Computed values

* Zr2AlN(10-10) surface [P6_3/mmc]: RPBE *CO adsorption energy ΔE from RPBE -1.45 eV
* Pd4ZnSi [Pmc21], (102) surface: RPBE *CO adsorption energy ΔE from RPBE -1.19 eV, *COOH adsorption energy ΔE from RPBE -0.29 eV, difference in adsorption energies ΔΔE_ads(CO − COOH) at the RPBE level -0.90 eV
* Hf2CuAs(10-1) surface [P2_1/m]: RPBE *CO adsorption energy ΔE from RPBE -1.41 eV
* Hf3CuSi3 [C2/m]: RPBE (remark: −1.56 eV on another face) *CO adsorption energy ΔE from RPBE -1.00 eV
* ordered Sr0.5Ca0.5Sn(010) surface [Pmma], slab: large: RPBE *CO adsorption energy ΔE from RPBE -1.30 eV
* In2AsTe3(010) surface [Immm]: RPBE (remark: relaxed again to a volume 9% larger than its try's) *CO adsorption energy ΔE from RPBE -0.02 eV, *COOH adsorption energy ΔE from RPBE 0.27 eV, difference in adsorption energies ΔΔE_ads(CO − COOH) at the RPBE level -0.29 eV
* Zr5Pb3Sn(10-10) surface [P6_3/mcm]: RPBE *CO adsorption energy ΔE from RPBE -2.174 eV
* Zr2ZnAl3 [R-3m]: RPBE *CO adsorption energy ΔE from RPBE -1.92 eV
* Ta4Nb2W3(110) surface [I4/mmm], slab: large: RPBE *CO adsorption energy ΔE from RPBE -2.05 eV
* Ta5W5Mo2 [C2/m]: RPBE *CO adsorption energy ΔE from RPBE -1.914 eV
* ScTi3N4(201) surface [Cmmm]: RPBE *CO adsorption energy ΔE from RPBE -0.361 eV
* TiCu6Zn(112) surface [C2/m]: RPBE (remark: relaxed again to a volume 9% larger than its try's) *CO adsorption energy ΔE from RPBE -1.26 eV
* Ti2WIn(110) surface [Fm-3m], slab: large: RPBE *CO adsorption energy ΔE from RPBE -2.176 eV
* TiRhSi(210) surface [Pnma]: RPBE *CO adsorption energy ΔE from RPBE -1.46 eV
* TaFe(0001) surface [R-3m]: RPBE *CO adsorption energy ΔE from RPBE -1.996 eV
* HfZr2 [P6/mmm]: RPBE (remark: −3.50 eV and −2.87 eV on other faces) *CO adsorption energy ΔE from RPBE -2.978 eV